First-principles data

Sr2H3I in P-3m1 by r²SCAN -> density ρ 4.25 g/cm³, signed distance to the hull of all other phases (positive above) 2 meV per atom, E_coh per atom 2.99 eV/atom
Bi2TlKS4 in P2/m by r²SCAN -> theoretical Eg (direct) 0.92 eV
pyrargyrite Ag3SbS3 by the Wannier-Mott model (on r2SCAN's masses and permittivity) -> Eb (Wannier-Mott) 0.108 eV, Wannier-Mott exciton radius 7.8 angstrom
UNd2O6 in P-3m1 by r²SCAN (remark: without LO-TO splitting) -> highest optical phonon frequency at Γ 697 cm⁻¹
CsOs2B2 in I4/mmm by r²SCAN -> total magnetic moment per atom 0.00 μB per atom
BiBa2Sb2 in Immm by r2SCAN+rVV10 -> lowest Drude plasma frequency in any crystal direction 0.92 eV, max. eigenvalue of the ωp tensor 5.66 eV, root-mean-square Fermi speed ⟨v_F²⟩^(1/2) 6.71 10⁵ m/s, ρλ product 27.4 10⁻¹⁶ Ω m², minimum ρλ over the transport axes 12.8 10⁻¹⁶ Ω m², product of bulk resistivity and mean free path along the least favourable axis 249.3 10⁻¹⁶ Ω m²
Sn2Au in Pa-3 by a learned potential, harmonic, on a structure that the potential relaxed and DFT didn't -> minimum optical mode frequency at Γ from a machine-learning force field (MLFF, imaginary modes negative) 33 cm⁻¹, maximum phonon frequency at Γ from a machine-learned interatomic potential (no NAC) 161 cm⁻¹, phonon ω_min over cell-doubling q (ML potential, < 0 if imaginary) 19 cm⁻¹, imaginary soft-mode frequency from an ML potential (most negative value, 0 if none) -7 cm⁻¹, phonon ω_max (MLIP) 161 cm⁻¹
Ni5Be4Si3 in R-3m by GGA-PBEsol -> total magnetic moment per atom 0.00 μB per atom